First-principles data

r2SCANh predicts that Ba16TiSn7O32 (C2/m) has a volume of 16.2 Å^3/atom.
r2SCAN gives Ga₇OsTa₈F₄₈ (P1) a volume of 17.1 Å^3/atom.
r2SCAN predicts that Y₂Hf₂N₃ (C2/m) has a volume of 15.1 Å^3/atom.
r2SCAN predicts that Y₂AuAl₆Ge₄ (R-3m) has a volume of 20.1 Å^3/atom.